[r²SCAN on HSE06 geometries] 4H-carborundum, O(i)–Sc(Si) complex, 4H polytype, charge 0, spin 1/2, on the quasi-cubic site of Si, about Cs symmetry, nucleus: Sc with 1 O at 2.03 Å and 5 C at 2.08 to 2.77 Å, part of the defect, 2.42 Å from the atom with the most spin (remark: not checked against measurements): eQV_zz/h at the ⁴⁵Sc nucleus = -39.3 MHz
[DFT-r2SCAN] amorphous Ga-Zn-O with Ga:Zn = 1:2, 12 non-hydroxyl O atoms (those within 4 Å of the defect) at interstitial H (charge -1; as a hydroxyl; nearest metals Ga at 2.3 Å, Zn at 2.4 Å, Zn at 2.6 Å, Zn at 2.7 Å and Zn at 3.0 Å) (remark: not checked against measurements; a learned potential made the glass; metals trap two of the electrons, and in HSE06 such forms are almost never as stable as charge +1; includes a lasting rearrangement of the glass; without the cell's charged background, about 0.2 eV higher per unit of positive charge): site-averaged initial-state O 1s CLBE shift relative to the same sites without the defect = 0.09 eV
[DFT-r2SCAN] oxygen-vacancy–nitrogen complex near the interface of an amorphous HfO2 film on amorphous InGaZn4O7, 2.7 Å into the a-InGaZn4O7 from interface 1 (remark: one site in one model; one charge is only metastable; the glass itself may hold the carrier; the defect moves or rebonds away from this site; includes a wider rearrangement of the stack; an unsure charge correction; its depth differs with its charge; the same calculation in HSE06 missed its lab check): ε(+4/+3) − E_VBM, a-InGaZn4O7 = 1.45 eV, ε(+3/+2) − E_VBM, a-InGaZn4O7 = 1.64 eV
[HSE06 ΔSCF on r²SCAN+rVV10 geometries] amorphous InGaZnO4 with a surface OH density of 6.9 nm⁻², surface O atom (bonded to H and Ga, and to W of the adsorbate; donating an H bond to O; 1.4 Å below the adsorbate-free surface's top heavy atom) beside the adsorbed product of the step O-W(NtBu)2(NMe2)* + H2O → O-W(NtBu)2(OH)* + HNMe2 (earlier: W(NtBu)2(NMe2)2 binds at O-H and loses NMe2 as HNMe2), adsorption density 0.86 nm⁻² (remark: its lab check passed, but had no case like this; one small patch, and a learned potential made the glass; the surface is metastable, as it has a lower form; the product may have lower forms): O 1s core ionization energy (relative to the vacuum level of the surface with no adsorbate, calibrated using one experimental peak) = 535.89 eV, ΔBE(O 1s) vs. the substrate peak = 1.35 eV
[G0W0@ωB97X-D3(BJ)//ωB97X-D3(BJ)] gaseous AlMe(OH)2, name: dihydroxo(methyl)aluminium: binding energy of occupied level 1, counted from the highest, with levels of like energy grouped = 11.2 eV
[transition-state theory on r²SCAN+rVV10] bond-switching model of amorphous SiO2 at normal density, one Cl2 molecule (remark: not checked against measurements; the glass is a bond-switching model; uncertain by an order of magnitude or more; a real film may be far more permeable): log10 permeability in mol/(m s Pa) at 200 °C (dilute-gas limit, median of 5 cells) = -33.0, log10 permeability in mol/(m s Pa) at 400 °C (dilute-gas limit, median of 5 cells) = -27.9, log10 permeability in mol/(m s Pa) at 900 °C (dilute-gas limit, median of 5 cells) = -22.6
[ωB97M-V/SMD//B3LYP-D4] the intermediate in the aqueous cleavage of the Zr-O bond of Zr(OH)3-OZr(OH)3 (a cluster model of ZrO2) by NH2OH (by its O), 3 further explicit waters, etchant at 1 mol/L, a path on which the metal first binds the new group; at this point: with the bond whole and a new group other than water on the metal: WBI of the Zr–O bond to the leaving group = 0.47, net atomic charge of the zirconium centre from intrinsic atomic orbitals = 1.71 e, partial charge on the leaving oxygen from intrinsic atomic orbital analysis = -0.83 e
[DFT-r2SCAN] cubic cobalt disilicide (CoSi2) [Fm-3m, no. 225], scandium diffusion via vacancies, initial configuration Sc on Co site plus V(Co), ground-state pair has Sc shifted to the Si site (remark: not checked against measurements; the host rearranges differently round the pair and the lone vacancy): vacancy–solute binding energy, positive for attraction = 1.53 eV